Simulation summary

When an added F atom (bonded to 2 Al at 1.83 to 1.85 Å with an angle of 131°; 0.9 Å into the amorphous Al2O3 from the interface) at an O vacancy with added F (charge +1; 0.9 Å into the amorphous Al2O3 from the interface) in a stack of β-phase Ga2O3(-201) with an amorphous Al2O3 overlayer is calculated with HSE06 ΔSCF (remark: atoms' shifts narrowly missed their lab check; one small model of the interface; the glass has partly ordered), the core-level F 1s binding energy (from the valence band maximum of β-Ga2O3, calibrated to one measured line) is 684.83 eV.